Q: What does HISS give for a neutral As vacancy in La4GeAsS2 (space group P2/m) (32-atom cell)?
A: The D(E) averaged from about 0.4 eV below to about 0.4 eV above EF is 0.277 states/eV per atom.

Q: What does PBEsol give for MgSiSbAs (space group I212121)?
A: The polycrystalline shear modulus in the Voigt-Reuss-Hill approximation is 22.42 GPa, the isotropic Young's modulus in the Voigt–Reuss–Hill (VRH) scheme is 58.87 GPa, the ν_VRH is 0.313, the longitudinal sound speed in the polycrystalline material is 4.582 km/s, the S-wave velocity of the polycrystalline material is 2.391 km/s and the ΘD (elastic) is 267.6 K.

Task: estimate the r2SCAN result for ZnLaPS (space group R-3m).
Answer: formation energy per atom -1.4 eV per atom

Q: What does HSE06 give for a neutral Mn vacancy defect (Vac_Mn) (site 2 of 2) in AuMn4C2As (space group P-6m2) (32-atom supercell, elemental reference states) (remark: doubtful: it includes the strain energy of another functional's geometry)?
A: The E_form is 2.0 eV.

Task: estimate the r2SCAN+D3(BJ)-ATM result for SnGaAg14 (space group Amm2).
Answer: D(E) averaged from about 0.4 eV below to about 0.4 eV above EF 0.269 states/eV per atom

Q: What does HISS give for a sheet of Mg2MnI6 (space group P-31m) (2 layers)?
A: The valence band maximum below the vacuum level is 7.1 eV.

Task: estimate the PBEsol result for SnZn3RhLa3Ge (space group P-6).
Answer: D(E) averaged from about 0.4 eV below to about 0.4 eV above EF 0.425 states/eV per atom and energy of mixing ΔE_mix (reference states: La3RhZn3Sn2 and La3RhZn3Ge2, both in space group P-62m) 7.476 meV per atom

Task: estimate the r2SCAN result for Zn3Ni6VTa2 (space group Cmmm).
Answer: volume per atom 12 Å³/atom

Q: What does LDA give for GaFeGe (space group Fddd)?
A: The calculated Eg is 0.0 eV.

Q: What does OFR2 give for substitutional Si on the Al site (Si_Al) (next to 2 Al, 4 B and 8 Fe) in Al3Fe4B2 (space group P4/mmm) (1 out of 12) (remark: doubtful: it includes the strain energy of another functional's geometry)?
A: The substitution energy E_sub is 0.2 eV.

Q: What does mBJ give for Rh4P4SeS3 (space group R3)?
A: The energy at which optical absorption first reaches 10 per micrometre is 2.191 eV, the reflectivity at 589 nm is 45.67 %, the optical constant n at 589 nm is 5.160, the k (589 nm) is 0.213, the optical constant n at 193 nm is 1.770 and the k (193 nm) is 2.268.

Task: estimate the PBEsol+U result for Ag substituting for Cu (5-fold site) in α-Cu3V2O8 (space group P-1) (1 in 6).
Answer: M_tot per cell 4 Bohr magnetons and highest spin moment of any atom 0.681 Bohr magnetons

Q: What does HISS give for neutral P on the Br site (P_Br) in Zn2PBr (space group I-42d) (32-atom supercell) (remark: doubtful)?
A: The M_tot per cell is 2 Bohr magnetons.

Task: estimate the r2SCAN result for the (10-10) face of AlAgZr (space group P-62m) (17.6-Å-thick slab).
Answer: surface energy 1.9 J m⁻²

Q: What does vdW-DF give for the (100) face of AgPdSrAs2 (space group P4/nmm) (4.4-Å-thick slab)?
A: The D(E) averaged from about 0.2 eV below to about 0.2 eV above EF is 0.436 states/eV per atom.

Task: estimate the PBEsol result for Au2CdO4 (space group I41/a).
Answer: volume per atom 13 Å³/atom